DFT results

bare α-Al2O3(0001), C atom (in C2H3O2; bonded to 2 O and C) of reacted acetic acid (split into C2H3O2 (on Al) and H (on O)), coverage 0.73 per nm²; PBEsol ΔSCF on r2SCAN+rVV10 geometries (remark: not checked against measurements; other products may be lower; less sure, as electrons probably drifted into a level that the hole pulls down); ΔE_B(C 1s) relative to C coordinated by 2 O and one C in AcOH gas: -1.31 eV
monoclinic HfO2(-111) hydroxylated to 2.3 bridged and 2.3 terminal OH groups/nm², C atom (in C3H5O2; bonded to 2 O and C) of reacted EtCOOH (split into C3H5O2 (on Hf) and H (on O)), coverage 0.76 per nm²; r2SCAN ΔSCF on r2SCAN+rVV10 geometries (remark: not checked against measurements; other products may be lower; less sure, as electrons probably drifted into a level that the hole pulls down); core-level C 1s binding-energy shift (relative to C bonded to 2 O and C in gaseous EtCOOH): -1.20 eV; final-state (screening) part of the C 1s shift (relative to C bonded to 2 O and C in gaseous EtCOOH): -1.87 eV
(2×2) phase of fcc-site O on Ir(111) at 1/4 ML coverage, C atom (in C2H5Zn; bonded to 2 H, C and Zn) of reacted ZnEt2 (split into C2H5Zn (on Ir) and C2H5 (on Ir)), coverage 0.98 per nm²; RPBE ΔSCF on r2SCAN+rVV10 geometries (remark: not checked against measurements; other products may be lower); core-level C 1s binding-energy shift (relative to C bonded to 2 H, C and Zn in gaseous ZnEt2, after adding the adsorbate-free surface's work function): -1.05 eV
amorphous SiO2 with 4.1 OH groups/nm², C atom (in C4H12NSi; bonded to 2 H, N and C; one of 2 alike) of the adsorbed product of the step O-H* + SiH2(NEt2)2 → O-SiH2(NEt2)* + HNEt2, coverage 0.69 per nm²; HSE06 ΔSCF on r2SCAN+rVV10 geometries (remark: not checked against measurements; one small patch, and a learned potential made the glass; the surface is metastable, as it has a lower form; the product may have lower forms); core-level C 1s binding-energy shift (relative to C bonded to 2 H, N and C in gaseous SiH2(NEt2)2): -0.04 eV
clean Ru(0001), C atom (in C6H5S; bonded to H and 2 C, and to Ru of the surface; C-C 1.43 to 1.44 Å, C-surface Ru 2.55 Å; one of 2 alike) of reacted PhSH (split into C6H5S (on Ru) and H (on Ru)), coverage 0.99 per nm²; PBEsol ΔSCF on r2SCAN+rVV10 geometries (remark: not checked against measurements; other products may be lower); core-level C 1s binding-energy shift (relative to C bonded to H and 2 C in gaseous PhSH, 1.39 and 1.39 Å from its heavy neighbours, after adding the adsorbate-free surface's work function): -0.40 eV
4H-SiC, F incorporated on the C sublattice (F(C)), 4H polytype, charge -1, on the C site with 4 Si at 1.88 to 1.90 Å, atom: C with 4 Si at 1.85 to 1.89 Å, 2.6 Å from the defect; HSE06 ΔSCF on r2SCAN geometries (remark: such values missed their lab check); ΔE_B(C 1s) relative to the same site in the perfect lattice: -0.56 eV; ΔE_B(C 1s) relative to the perfect-crystal C site average: -0.54 eV
bare monoclinic ZrO2(-111), C atom (in C3H9Si; bonded to 3 H and Si; one of 3 alike) of reacted SiMe3Cl (split into C3H9Si (on O) and Cl (on Zr)), coverage 0.75 per nm²; HSE06 ΔSCF on r2SCAN+rVV10 geometries (remark: not checked against measurements; other products may be lower); C 1s BE shift referenced to C attached to 3 H and one Si in chlorotrimethylsilane vapor: -0.74 eV
pristine p(2×2)-reconstructed Ge(100) with buckled dimers, C atom (bonded to 3 H and N; one of 2 alike) of intact adsorbed SiMe3(NMe2), coverage 0.78 per nm²; HSE06 ΔSCF on r2SCAN+rVV10 geometries (remark: not checked against measurements); C 1s core-level shift (CLS) from the C site with 3 H and one N as nearest neighbors in an isolated DMATMS molecule: -0.50 eV
pristine p(2×2)-reconstructed Si(100) with buckled dimers, C atom (in C4H10Al; bonded to 3 H and C; one of 2 alike) of reacted AlEt3 (split into C4H10Al (on Si) and C2H5 (on Si)), coverage 0.85 per nm²; HSE06 ΔSCF on r2SCAN+rVV10 geometries (remark: not checked against measurements; other products may be lower); C 1s core-level shift (CLS) referenced to the C atom with 3 H and one C as neighbors in an isolated triethylaluminum (TEA) molecule: -0.96 eV
Mo(110) surface with a 1/2 ML (2×1) oxygen overlayer in threefold sites, C atom (bonded to 3 H and S) of intact adsorbed MeSO3H, coverage 0.89 per nm²; PBEsol ΔSCF on r2SCAN+rVV10 geometries (remark: not checked against measurements; at best metastable, as a reacted form is lower); core-level C 1s binding-energy shift (relative to C bonded to 3 H and S in gaseous MeSO3H, after adding the adsorbate-free surface's work function): -1.24 eV
amorphous InGaZnO4 with 6.9 OH groups/nm², C atom (in CH3; bonded to 3 H, and to Ga of the surface) of reacted GaMe3 (split into C2H6Ga (on O) and CH3 (on Ga)), coverage 0.86 per nm²; r2SCAN ΔSCF on r2SCAN+rVV10 geometries (remark: not checked against measurements; one small patch, and a learned potential made the glass; the surface is metastable, as it has a lower form; other products may be lower); chemical shift ΔE_b of the C 1s core level relative to C with 3 H and one Ga as bonded neighbours in an isolated Ga(CH3)3 molecule: -1.20 eV; initial-state part of the C 1s shift (relative to C bonded to 3 H and Ga in gaseous GaMe3): -0.10 eV; final-state (screening) part of the C 1s shift (relative to C bonded to 3 H and Ga in gaseous GaMe3): -1.10 eV
uncovered (111) face of CoSi2 with a terminal silicon–cobalt–silicon trilayer, C atom (in CHO; bonded to H and O, and to Co of the surface) of reacted HCOOH (split into OH (on Si) and CHO (on Co and Si)), coverage 0.91 per nm²; PBEsol ΔSCF on r2SCAN+rVV10 geometries (remark: not checked against measurements; other products may be lower); C 1s binding energy plus the adsorbate-free surface's work function, minus the 1s binding energy of C bonded to H and 2 O in gas-phase HCOOH: -5.42 eV
bare Pnma-NiSi(010) (shortest cell edge along b), C atom (bonded to 3 H and C; one of 2 alike) of intact adsorbed iPrOH, coverage 0.89 per nm²; PBEsol ΔSCF on r2SCAN+rVV10 geometries (remark: not checked against measurements; the thin slab distorts; the surface is metastable, as it has a lower form; the hole is probably overscreened in this small cell); core-level C 1s binding-energy shift (relative to C bonded to 3 H and C in gaseous iPrOH, after adding the adsorbate-free surface's work function): -0.43 eV
4H-SiC with SiO2 films on its polar faces, C atom (bonded to 1 C at 1.48 Å and 4 Si at 1.70 to 2.06 Å; 2.4 Å from the defect's centre; 4.0 Å into the 4H-SiC from the interface at the C face (000-1) of 4H-SiC) at interstitial C (charge -2; 5.9 Å into the 4H-SiC from the interface at the C face (000-1) of 4H-SiC) in a stack; HSE06 ΔSCF (remark: atoms' shifts narrowly missed their lab check; one small model of the interface; includes a wider rearrangement of the stack; atoms move off their sites); ΔE_B(C 1s) relative to the same atom in the defect-free system: -2.49 eV
clean Co(0001), C atom (in C2H6Si; bonded to 3 H and Si; one of 2 alike) of the adsorbed product of the step SiMe3* → SiMe2* + Me* (earlier: SiMe3(NMe2) dissociates at its bond to NMe2), coverage 1.19 per nm²; PBEsol ΔSCF on r2SCAN+rVV10 geometries (remark: not checked against measurements; the product may have lower forms); C 1s binding energy plus the adsorbate-free surface's work function, minus the 1s binding energy of C bonded to 3 H and one Si in gas-phase Me3SiNMe2: -0.82 eV
clean NiAl(110), C atom (bonded to H, 2 C and Mg; one of 5 alike) of intact adsorbed MgCp2, coverage 1.08 per nm²; r2SCAN ΔSCF on r2SCAN+rVV10 geometries (remark: not checked against measurements; partly dissociated, with a bond stretched by over 18%); core-level C 1s binding-energy shift (relative to C bonded to H, 2 C and Mg in gaseous MgCp2, after adding the adsorbate-free surface's work function): -0.95 eV; initial-state part of the C 1s shift (relative to C bonded to H, 2 C and Mg in gaseous MgCp2, after adding the adsorbate-free surface's work function): 0.77 eV; final-state (screening) part of the C 1s shift (relative to C bonded to H, 2 C and Mg in gaseous MgCp2, after adding the adsorbate-free surface's work function): -1.72 eV
clean TiN(100), C atom (bonded to H, 2 C and Ru; one of 4 alike) of intact adsorbed tricarbonyl(1,3-cyclohexadiene)ruthenium, coverage 0.86 per nm²; RPBE ΔSCF on r2SCAN+rVV10 geometries (remark: not checked against measurements; the hole is probably overscreened in this small cell; a charge-transfer final state, so the main line may lie higher); core-level C 1s binding-energy shift (relative to C bonded to H, 2 C and Ru in gaseous Ru(chd)(CO)3, 1.43, 1.51 and 2.22 Å from its heavy neighbours, after adding the adsorbate-free surface's work function): -2.74 eV
clean RuAl(110), C atom (in CH3; bonded to 3 H, and to 2 Ru of the surface) of reacted SiMe3F (split into C2H6FSi (on Ru) and CH3 (on Ru)), coverage 1.00 per nm²; RPBE ΔSCF on r2SCAN+rVV10 geometries (remark: not checked against measurements; other products may be lower); core-level C 1s binding-energy shift (relative to C bonded to 3 H and Si in gaseous SiMe3F, after adding the adsorbate-free surface's work function): -1.59 eV
clean C54-TiSi2(001), C atom (bonded to 3 H and Pt; one of 2 alike) of intact adsorbed Pt(MeCp)Me3, coverage 0.64 per nm²; PBEsol ΔSCF on r2SCAN+rVV10 geometries (remark: not checked against measurements; the thin slab distorts; the surface is metastable, as it has a lower form; partly dissociated, with a bond stretched by over 18%; at best metastable, as a reacted form is lower); shift in carbon 1s binding energy from that of carbon bonded to 3 H and Pt in gaseous trimethyl(methylcyclopentadienyl)platinum(IV), after addition of the adsorbate-free surface's work function: -2.21 eV
clean Ta(110), C atom (in C2H3O; bonded to 3 H and C) of reacted acetic acid (split into C2H3O (on Ta) and OH (on Ta)), coverage 0.81 per nm²; r2SCAN ΔSCF on r2SCAN+rVV10 geometries (remark: not checked against measurements; other products may be lower); C 1s core-level shift (CLS) referenced to C with 3 H and one C as neighbors in the free AcOH molecule, with the surface's pre-adsorption work function added: -1.94 eV; ΔBE_initial(C 1s) vs C bonded to 3 H and C in gas-phase AcOH (adsorbate-free surface WF added): 0.73 eV; final-state part of ΔBE(C 1s) vs. C bonded to 3 H and C in AcOH(g) (work function Φ of the adsorbate-free surface added): -2.67 eV
a-Si3N4 surface at coverages of 4.3 nm⁻² for NH2 and 4.3 nm⁻² for NH, C atom (bonded to 3 H and N; C-N 1.46 Å) of intact adsorbed Hf(NMe2)4, coverage 0.86 per nm²; HSE06 ΔSCF on r2SCAN+rVV10 geometries (remark: not checked against measurements; one small patch, and a learned potential made the glass; the surface is metastable, as it has a lower form; a bond of the surface opens); C 1s XPS chemical shift vs. C bonded to 3 H and one N in gaseous tetrakis(dimethylamido)hafnium: -1.73 eV
clean W(110), C atom (in C3H9Si; bonded to 3 H and Si, and to W of the surface; one of 2 alike) of reacted SiMe3Cl (split into C3H9Si (on W) and Cl (on W)), coverage 0.88 per nm²; r2SCAN ΔSCF on r2SCAN+rVV10 geometries (remark: not checked against measurements; other products may be lower); binding-energy shift ΔE_B of the C 1s level from that of C bound to 3 H and Si in gaseous (CH3)3SiCl after addition of the adsorbate-free surface's work function φ: -1.36 eV; initial-state part of the C 1s shift (relative to C bonded to 3 H and Si in gaseous SiMe3Cl, after adding the adsorbate-free surface's work function): 1.51 eV; final-state (screening) part of the C 1s shift (relative to C bonded to 3 H and Si in gaseous SiMe3Cl, after adding the adsorbate-free surface's work function): -2.87 eV
clean AlN(10-10), C atom (in C2H6N; bonded to 3 H and N; C-N 1.44 Å) of the adsorbed product of the step Hf(NMe2)4 → Hf(NMe2)3* + NMe2*, coverage 1.08 per nm²; r2SCAN ΔSCF on r2SCAN+rVV10 geometries (remark: not checked against measurements; the product may have lower forms); C 1s XPS chemical shift vs. C bonded to 3 H and one N in gaseous tetrakis(dimethylamido)hafnium: -0.53 eV; C 1s core-level shift in the initial-state approximation, referenced to C bonded to 3 H and N in gas-phase Hf[N(CH3)2]4: 0.92 eV; core-hole screening contribution to the C 1s core-level shift with respect to C bound to 3 H and N in gas-phase TDMAH: -1.45 eV